Calculated properties

Formula  Space group  Case  Method  Result
orthorhombic La-Zn compound LaZn4  Cmcm  (110) surface, top layer Zn, then 2 Zn  r2SCAN  mean in-plane tensile surface stress 0.5 N/m
arsenopyrite-type FeSbS  -  S-site P  r2SCAN with HSE06 band edges  zero-phonon line energy E_ZPL for capture of an electron by the defect with charge 0 0.72 eV; Franck–Condon shift for electron capture at charge 0 0.20 eV; average phonon energy for electron capture in charge state 0 38 meV; lower bound on the Huang–Rhys factor S for electron capture in charge state 0 5.3; classical barrier height Eb for radiationless electron capture at defect charge 0 0.34 eV; peak photon energy emitted if electron capture by the 0 charge state is radiative 0.52 eV
rhombohedral ordered CdTe0.2S0.8  R3m  (01-120) surface, top layer Cd5TeS4, then Cd5TeS4, from the bulk band edges  HSE06  ionization energy 5.21 eV
orthorhombic BaCuV2O7 (barium copper vanadium oxide)  Pnma  (100) surface, top layer Ba, then 2 O  r2SCAN  Ba surface-atom displacement along the outward normal, referenced to the slab center -0.33 Å
antimonselite (Sb2Se3)  -  (101) surface, top layer Se, then Se  r2SCAN+rVV10  Se surface-atom displacement along the outward normal, referenced to the slab center -0.07 Å
trigonal ordered Cd0.25Zn0.75O  P3m1  one cadmium and one zinc atom with their lattice sites swapped, charge: 0  r2SCAN  antisite pair formation energy (nearby sites) -0.38 eV
hexagonal LaAuGe (lanthanum gold germanide)  P6_3mc  (10-12) surface, top layer half a layer of Au, then Ge  r2SCAN  work function φ 3.75 eV
tetragonal Ba3Y2O6 (barium yttrium oxide)  I4/mmm  (103) surface, top layer Ba, then 2 O  r2SCAN  Ba surface-atom displacement along the outward normal, referenced to the slab center -0.22 Å